{"formula": "V2N", "sg": "P-31m", "case": "Fe on N's site, the lowest of the inequivalent sites", "xc": "PBEsol on r²SCAN geometries", "remark": "not checked against measurements", "defect formation energy of dissolved Fe, chemical potentials set by bulk Fe and N2 [eV]": 5.65}
{"formula": "added Au atom in a-Ir45Ta55", "case": "largest-void insertion with ionic relaxation, mean of the per-site values", "xc": "PBEsol on r²SCAN geometries", "remark": "not checked against measurements; a learned potential made the glass", "formation energy in the Au-rich limit (bulk Au reference) [eV]": 0.51, "transition-state solution energy for the easiest hop, relative to bulk gold [eV]": 2.27}
{"formula": "amorphous Na2Si2O5", "case": "one H2 molecule, at one cell's lowest site, centred 2.57 Å from the nearest atom of the undisturbed glass, closest contact H to Na 2.51 Å", "xc": "r²SCAN+rVV10", "remark": "not checked against measurements; a learned potential made the glass", "E_sol (vs. free gas, < 0 if bound) [eV]": -0.18, "ZPE correction to the solution energy [eV]": 0.08}
{"formula": "added iridium atom in amorphous SiOₓ at x = 1.5", "case": "charge state +1, EF at midgap, averaged over the lowest-energy site of each cell", "xc": "r²SCAN+rVV10 on r²SCAN geometries", "remark": "not checked against measurements; the glass is a bond-switching model; the glass settled further in some cells", "formation energy in the Ir-rich limit (bulk Ir reference) [eV]": 1.84, "solution energy referenced to the isolated Ir atom [eV]": -5.74}
{"formula": "added Y atom in a-Ir45Ta55", "case": "largest-void insertion with ionic relaxation, mean of the per-site values", "xc": "RPBE on r²SCAN geometries", "remark": "not checked against measurements; a learned potential made the glass", "formation energy in the Y-rich limit (bulk Y reference) [eV]": 1.02, "transition-state solution energy for the easiest hop, relative to bulk yttrium [eV]": 3.94}
{"formula": "Ag", "sg": "#225", "case": "C_i defect, most favorable site, C 6-fold coordinated to Ag, μ_C referenced to CH4 consumed and H2 formed", "xc": "PBEsol on rescaled r²SCAN geometries", "remark": "the same calculation in r2SCAN missed its lab check on heats of solution", "energy of solution ΔE_sol (ZPE not included) [eV]": 5.09, "solution energy with zero-point vibrational energy (ZPVE) evaluated at the r2SCAN level [eV]": 4.52}
{"formula": "TaN", "sg": "#189", "case": "Fe_Ta defect, most stable of the symmetry-inequivalent sites", "xc": "DFT (r2SCAN)", "remark": "not checked against measurements; may not be converged with the cell's size", "solution energy of Fe relative to bulk Fe and bulk Ta [eV]": 2.39}
{"formula": "IrSi", "sg": "#62", "case": "Li_Ir defect, Δμi ≤ 0 and vacancy E_f ≥ 0 as the only bounds on the rich limits, no limits from other compounds", "xc": "DFT (r2SCAN)", "remark": "not checked against measurements", "Li impurity formation energy in the Ir-rich limit, referenced to bulk Li [eV]": 0.49, "Li impurity formation energy in the Si-rich limit, referenced to bulk Li [eV]": -0.97}
{"formula": "added Ir atom in a-Ta3N5", "case": "charge state +1, EF at midgap, averaged over the lowest-energy site of each cell", "xc": "r²SCAN+rVV10 on r²SCAN geometries", "remark": "not checked against measurements; a learned potential made the glass", "formation energy in the Ir-rich limit (bulk Ir reference) [eV]": 0.20, "solution energy referenced to the isolated Ir atom [eV]": -7.38}
{"formula": "Ti3SiC2", "sg": "#194", "case": "O_i defect, O at its most stable position, relative to O2 gas", "xc": "RPBE on rescaled r²SCAN geometries", "remark": "not checked against measurements; the lowest interstitial has a host atom off its site, which may take a high barrier to reach", "energy of solution ΔE_sol (ZPE not included) [eV]": -2.11, "solution energy with zero-point vibrational energy (ZPVE) evaluated at the r2SCAN level [eV]": -2.07}
{"formula": "added Ti atom in a-Ru72B28", "case": "largest-void insertion with ionic relaxation, mean of the per-site values", "xc": "PBEsol on r²SCAN geometries", "remark": "not checked against measurements; a learned potential made the glass", "formation energy in the Ti-rich limit (bulk Ti reference) [eV]": -0.97}
{"formula": "added Tl atom in a-Al2O3", "case": "charge state +2, EF at midgap, averaged over the lowest-energy site of each cell", "xc": "r²SCAN+rVV10 on r²SCAN geometries", "remark": "not checked against measurements; a learned potential made the glass; charge or spin leaves the guest in some cells; the glass settled further in some cells", "formation energy in the Tl-rich limit (bulk Tl reference) [eV]": 2.76, "solution energy referenced to the isolated Tl atom [eV]": 0.41}